Simulation summary

Sn2NiCo (P21/m)
functional: DFT-HSE06
density of electronic states g(E) within roughly 0.2 eV on either side of the Fermi level: 0.329 states/eV per atom

AgNiAl2 (Pmma)
functional: r2SCAN+rVV10
density of electronic states g(E) within roughly 0.2 eV on either side of the Fermi level: 0.298 states/eV per atom

TiVCr2N4 (Pmm2), at 3 GPa
functional: DFT-PBEsol
remark: doubtful
density of electronic states g(E) within roughly 0.2 eV on either side of the Fermi level: 0.450 states/eV per atom
spin polarisation in the vicinity of the Fermi level: -43.01 %
largest atomic spin magnetic moment: 2.141 Bohr magnetons

Eu2CuAu3Pb4 (C222)
functional: DFT-r2SCAN
density of electronic states g(E) within roughly 0.2 eV on either side of the Fermi level: 0.652 states/eV per atom
spin polarisation in the vicinity of the Fermi level: 51.79 %
largest atomic spin magnetic moment: 6.554 Bohr magnetons

PbWS2Se2 (P-3m1), on the lattice of SnWS2Se2
functional: vdW-DF3-opt1
density of electronic states g(E) within roughly 0.2 eV on either side of the Fermi level: 0.391 states/eV per atom

TaTi2C (P63/mmc)
functional: DFT-r2SCAN
density of electronic states g(E) within roughly 0.2 eV on either side of the Fermi level: 0.865 states/eV per atom

ordered Ta3W0.5Mo0.5 (I4/mmm), +1% equibiaxial strain in (110), other strain components zero
functional: DFT-r2SCAN
density of electronic states g(E) within roughly 0.2 eV on either side of the Fermi level: 1.086 states/eV per atom
E(ε) − E(0): 5.290 meV/atom
direction-averaged in-plane stress σip (positive for tension): 4.593 GPa

Ca5Au4Mg (P4/mmm)
functional: WC
density of electronic states g(E) within roughly 0.2 eV on either side of the Fermi level: 0.685 states/eV per atom